First-principles data

With DFT-r2SCAN, we obtain for the (331) surface of cubic iron manganese germanide (Fe2MnGe) in Fm-3m a surface energy γ of 1.8 J/m².
Calculations on the (10-14) surface of Hf2V3Co in R-3m (no spin) with DFT-r2SCAN yield a surface energy γ of 2.8 J/m².
With DFT-r2SCAN, we obtain for the (11-20) surface of Sr4HfO6 in R-3c a surface energy γ of 0.9 J/m².
With r²SCAN+rVV10, we obtain for the (120) surface of Ag2CdGeS4 in Pmn21 (remark: perhaps lowered by a distortion) a surface energy γ of 0.4 J/m².
With r²SCAN+rVV10, we obtain for the (210) surface of tetragonal titanium niobium nitride (TiNbN2) in P4/mmm a surface energy γ of 2.1 J/m².
Calculations on the (001) surface of orthorhombic platinum hafnium telluride (PtHfTe4) in Pmn21 with r²SCAN+D4 yield a surface energy γ of 0.1 J/m².
Calculations on the (001) surface of tetragonal CaB2C2 in I4/mcm with r²SCAN+rVV10 (remark: may be polar) yield a surface energy γ of 2.0 J/m².
With DFT-r2SCAN, we obtain for the (210) surface of luzonite-type Ga0.75Al0.25As (remark: may be polar) a surface energy γ of 1.1 J/m².
With DFT-r2SCAN, we obtain for the (001) surface of monoclinic magnesium thorium titanium oxide (Mg4ThTi5O16) in Cm (remark: may be polar) a surface energy γ of 0.9 J/m².
Calculations on the (10-17) surface of rhombohedral lithium bismuth sulfide (LiBiS2) in R-3m with DFT-r2SCAN yield a surface energy γ of 0.3 J/m².
Calculations on the (201) surface of triclinic lanthanum yttrium scandium oxide (La8YSc7O24) in P-1 with DFT-r2SCAN yield a surface energy γ of 1.2 J/m².
Calculations on the (101) surface of LaIn5 in Immm with DFT-r2SCAN (remark: perhaps lowered by a distortion) yield a surface energy γ of 0.7 J/m².
Calculations on the (001) surface of tetragonal lanthanum osmium palladium antimonide (La16OsPd15Sb32) in I-42m with r²SCAN+rVV10 yield a surface energy γ of 1.1 J/m².
With DFT-r2SCAN, we obtain for the (130) surface of orthorhombic intermetallic PdAuPb in Cmcm a surface energy γ of 0.6 J/m².
Calculations on the (111) surface of tetragonal intermetallic TiZnGa2 in P4/mmm with DFT-r2SCAN yield a surface energy γ of 1.2 J/m².
With DFT-r2SCAN, we obtain for the (10-12) surface of LaMg2Cu9 in P63/mmc a surface energy γ of 1.4 J/m².
With DFT-r2SCAN, we obtain for the (110) surface of cubic intermetallic LuRu in Pm-3m a surface energy γ of 1.9 J/m².
Calculations on the (0001) surface of rhombohedral gadolinium copper scandium oxide (Gd15Cu16ScO48) in R3 with DFT-r2SCAN (remark: may be polar) yield a surface energy γ of 1.4 J/m².
Calculations on the (001) surface of Cu2AlSe3 in Cc with DFT-r2SCAN yield a surface energy γ of 0.5 J/m².
Calculations on the (100) surface of cubic copper indium aluminum sulfide (CuInAl4S8) in F-43m with DFT-r2SCAN (remark: may be polar) yield a surface energy γ of 0.4 J/m².
With DFT-r2SCAN, we obtain for the (0001) surface of Bi4As2Se3 in P-3m1 a surface energy γ of 0.0 J/m².
Calculations on the (010) surface of monoclinic Cu16Cd7MnSi8S32 in Cm with DFT-r2SCAN yield a surface energy γ of 0.6 J/m².
Calculations on the (0001) surface of rhombohedral intermetallic FeCo3Ni3 in R3 with DFT-r2SCAN yield a surface energy γ of 2.2 J/m².
With DFT-r2SCAN, we obtain for the (10-10) surface of VCrGeC in P-3m1 (no spin) a surface energy γ of 1.6 J/m².
Calculations on the (11-20) surface of trigonal ordered ZnTe0.8Se0.2 in P3m1 with r²SCAN+rVV10 yield a surface energy γ of 0.4 J/m².
With r²SCAN+rVV10, we obtain for the (110) surface of tetragonal Ag2ZnGeTe4 in I-4 a surface energy γ of 0.6 J/m².
Calculations on the (10-17) surface of rhombohedral Ca2PI in R-3m with r²SCAN+rVV10 yield a surface energy γ of 0.6 J/m².
With DFT-r2SCAN, we obtain for the (110) surface of Nb6GaSn in Pm-3 a surface energy γ of 2.1 J/m².
Calculations on the (10-10) surface of hexagonal intermetallic BaPd3Tl2 in P6mm with DFT-r2SCAN yield a surface energy γ of 0.9 J/m².
Calculations on the (100) surface of orthorhombic intermetallic HfPdAu2 in Pmmn with DFT-r2SCAN yield a surface energy γ of 1.5 J/m².
With r²SCAN+rVV10, we obtain for the (001) surface of orthorhombic chromium(III) oxychloride (CrOCl) in Pmmn a surface energy γ of 0.1 J/m².
Calculations on the (10-11) surface of trigonal lanthanum gadolinium oxide (La2GdO3) in P-3m1 with DFT-r2SCAN yield a surface energy γ of 1.0 J/m².